Calculated properties

We ran DD-r²SCAN on the C$_{i}$-S$_{C}$ associate in 4H-SiC (P6$_3$mc, #186) (C_h site, net magnetic moment 1 μB at q = +1 and 0 μB at q = 0, not the lowest-energy form but a metastable one at q = +1) (remark: it has rearranged away from the named sites; other motions may carry the capture; one vibration describes it poorly; such barriers missed their lab check, and real ones can be far lower) and found that its Marcus capture barrier (electron capture at charge +1) is 0.73 eV.

We ran r²SCAN on the Re$_{In}$ defect in bixbyite In$_2$O$_3$ (In site with 6 O ligands, mean bond length 2.19 Å, net spin moment 0 μB when the charge is +4 and 1 μB when it is +3) (remark: such barriers missed their lab check, and real ones can be far lower) and found that its Marcus capture barrier (electron capture at charge +4) is 0.26 eV.

When the Pt$_{Ga}$ defect in cubic GaP (spin-polarized, total moment 1 μB at charge state 0 and 0 μB at charge state -1) is calculated with HISS (remark: the spin is unsure; a lower electronic state was found; such barriers missed their lab check, and real ones can be far lower), the Marcus capture barrier (electron capture at charge 0) is 1.78 eV and the Marcus capture barrier (hole capture at charge -1) is 0.77 eV.

When the Pt$_{In}$ defect in zinc-blende InP (spin-polarized, total moment 3 μB at charge state 0 and 2 μB at charge state -1) is calculated with HISS (remark: the spin is unsure; such barriers missed their lab check, and real ones can be far lower), the Marcus capture barrier (electron capture at charge 0) is 0.34 eV and the Marcus capture barrier (hole capture at charge -1) is 0.60 eV.

We ran r²SCAN on Si on As's site next to a vacancy of Ga in zinc-blende GaAs (F-43m) (net spin 0 μB at charge 0 and 1 μB at charge -1) (remark: it has rearranged away from the named sites; the same atoms are lower as another defect; one charge is never the lowest (negative U); one vibration describes it poorly; from an extrapolated curve; such barriers missed their lab check, and real ones can be far lower) and found that its Marcus capture barrier (electron capture at charge 0) is 0.01 eV and its Marcus capture barrier (hole capture at charge -1) is 0.04 eV.

We ran HSE on the O$_{i}$-H$_{i}$ associate in monoclinic HfO$_2$ (total magnetic moment 1 μB for q = -2 and 0 μB for q = -3, metastable configuration at q = -3) (remark: one charge is never the lowest (negative U); the pair isn't bound at some charges; one vibration describes it poorly; from an extrapolated curve; such barriers missed their lab check, and real ones can be far lower) and found that its Marcus capture barrier (electron capture at charge -2) is 0.08 eV.

We ran HISS on the Ag$_{Si}$ defect in α-quartz SiO$_2$ (spin-polarized, total moment 0 μB at charge state -1 and 1 μB at charge state -2) (remark: a lower electronic state was found; one vibration describes it poorly; such barriers missed their lab check, and real ones can be far lower) and found that its Marcus capture barrier (hole capture at charge -2) is 2.00 eV.

When the V$_{Ge}$-B$_{Ge}$ associate in α-Ge (spin-polarized, total moment 0 μB at charge state -1 and 1 μB at charge state -2) is calculated with DD-r²SCAN (remark: the spin is unsure; the pair isn't bound at some charges; other motions may carry the capture; depends on the cell's size; such barriers missed their lab check, and real ones can be far lower), the Marcus capture barrier (hole capture at charge -2) is 0.74 eV.